Simulation summary

Crystal & Space group & Theory & Mean atomic volume [A^3/atom] \\
\hline
SmSbO$_4$ (samarium orthoantimonate) & P2$_1$/c & r²SCAN & 13.0 \\
Li$_2$Mg$_2$PtSr & #164 & GGA-PBEsol & 23.4 \\
HfLi$_2$N$_2$ & #164 & HSE & 9.9 \\
CsCuS2 & Cmcm & r2SCANh & 33.0 \\